According to rev-vdW-DF2, the band of the Si-O stretch of OH bonded to Si (mixed with the motion of the slab's own bonds; the lower in wavenumber of 2 such; one mode per cell) at the reacting site after the step O-H* + SiPh(OMe)3 → O-SiPh(OMe)2* + MeOH on α-cristobalite SiO2(101) slab bearing 4.9 single silanols (≡Si-OH) per square nanometer of surface (1.6 nm² cell) (remark: not checked against measurements; the product may have lower forms) has an infrared band strength per cell for out-of-plane polarisation of 32 km/mol. According to rev-vdW-DF2, the band of the bend of OH bonded to two Al (the highest in wavenumber of 3 such; 4 modes per cell) at the reacting site after the step O-H* + MoF6 → O-MoF5* + HF on hydroxylated (0001) surface of α-Al2O3 at a bridging OH coverage of 15.3 nm⁻² (1.4 nm² cell) (remark: not checked against measurements; the product may have lower forms) has an infrared band strength per cell for out-of-plane polarisation of 34 km/mol. At the rev-vdW-DF2 level, the band of the Si-N stretch of NH2 bonded to Si (mixed with the motion of the slab's own bonds; 2 modes per cell) at the reacting site before the step N-H* + SiMe2(NMe2)2 → N-SiMe2(NMe2)* + HNMe2 on β-Si3N4(0001) with 6.0 NH2/nm² and 6.0 NH/nm² (1.5 nm² cell) (remark: not checked against measurements) shows an infrared band strength per cell for out-of-plane polarisation of 40 km/mol. According to DFT-PBEsol, the band of the symmetric N-H stretch of NH2 bonded to Si (4 modes per cell) at the reacting site before the step N-H* + HfCl4 → N-HfCl3* + HCl on Si(100)-(2×1), with one NH2 and one H on each dimer, and every NH2 on the same side of the row (1.2 nm² cell) (remark: not checked against measurements) has an infrared band strength per cell for out-of-plane polarisation of 16 km/mol. According to r2SCAN+rVV10, the band of the twist of GeH2 bonded to two Ge (mixed with the wag of GeH2 bonded to two Ge; 2 modes per cell) at the reacting site before the step H* + H* → H2(g) (with both atoms from the first of two neighbouring top atoms that aren't dimerised (GeH-H and GeH-H); each site atom also has an outer H) on H:Ge(001)-2×1 (2.6 nm² cell) (remark: not checked against measurements; this method's intensities are noisy on Si and Ge, and weak ones by twofold or more) has an infrared band strength per cell for out-of-plane polarisation of 0.0 km/mol. At the DFT-PBEsol level, the band of the scissor of AsH2 bonded to Si (one mode per cell) at the reacting site after the step AsH3(g) → AsH2* + H* (at the two atoms of one dimer (bare Si and bare Si)) on clean Si0.5Ge0.5(001)-2×1 (2.5 nm² cell) (remark: not checked against measurements; the product may have lower forms; rough, from few k-points) shows an infrared intensity per cell, sum of the two in-plane polarizations of 33 km/mol. At the DFT-PBEsol level, the band of the bend of SiH bonded to two C and Si (the lower in wavenumber of 2 such; one mode per cell) at the reacting site before the step C2H2(g) → C2H2* (at the two atoms of one dimer (bare Si and bare Si)) on otherwise H-covered 3C-SiC(001)-2×1 (1.5 nm² cell) (remark: not checked against measurements; less sure, as it couples to atoms that were held) shows an infrared band strength per cell for out-of-plane polarisation of 0.2 km/mol.